Computed values

Task: estimate the r2SCAN+rVV10 result for Zn2GeSiAs4 [P2221].
Answer: magnetization M 0.0 Bohr magnetons per atom

Task: estimate the hybrid DFT (HSE06) result for Cu2Al2Se3S [C2].
Answer: calculated Eg (direct) 2.46 eV, mass per unit volume 4.43 g cm⁻³ and ΔE vs. competing phases 5 meV/atom

Task: estimate the DFT (r2SCAN) result for CaMg4Ag2Ge2 [P4/mmm].
Answer: formation enthalpy -0.3 eV per atom

Q: What does hybrid DFT (HSE06) give for AuAlS2 [R-3m]?
A: The calculated Eg (direct) is 3.01 eV.

Q: What does phonons alone in PBEsol, at 300 K give for Li3Ag3In2 [R3m]?
A: The electron λ_mfp(300 K) is 11.2 nm.

Task: estimate the r2SCAN, from the optical spectrum result for Li2Mg2HgCd5 [R-3m].
Answer: free-carrier plasma frequency ωp 6.93 eV

Task: estimate the Boltzmann equation in PET-MAD, on a structure that the potential relaxed and DFT didn't result for OsS2 [Pnnm] (temperature: 300, grain: 50).
Answer: direction-averaged lattice thermal conductivity at 300 K from the phonon BTE with a machine-learning interatomic potential 31.10 W/(m K), highest principal lattice thermal conductivity at 300 K from the Peierls–Boltzmann equation with a machine-learned force field 39.00 W/(m K), lowest directional lattice thermal conductivity at 300 K from the Boltzmann transport equation with a machine-learning interatomic potential 24.14 W/(m K), anisotropy factor κ_lat(max)/κ_lat(min) at T = 300 K from the BTE with MLIP force constants 1.62, κL,avg (300 K, isotopically pure, BTE, MLIP) 31.89 W/(m K) and phonon ⟨Γ/ω⟩ at 300 K (MLIP, BTE) 0.5 %

Q: What does r2SCAN+rVV10 give for BeB2Te4 [I-4] (remark: without LO-TO splitting)?
A: The highest phonon wavenumber at q = 0 (without LO–TO splitting) is 564 cm-1.